Simulation summary

PBE predicts that a sheet of Ge2Bi3SbTe8 has a calculated lowest direct bandgap of 1.015 eV.

PBE+SOC predicts that Si2GeO6 (space group C2) has a calculated lowest direct bandgap of 4.880 eV.

LDA predicts that TlCuZrS3 (space group Cmcm) has a calculated lowest direct bandgap of 0.592 eV.

PBE gives SnSiO4 (space group Pnc2) a calculated lowest direct bandgap of 2.313 eV.